Computed values

Task: estimate the PBE result for SnGe [P63mc] (+1.2% biaxial strain in the (11-20) plane).
Answer: lowest optical-branch frequency at the BZ center (negative for an imaginary mode) 39.23 cm⁻¹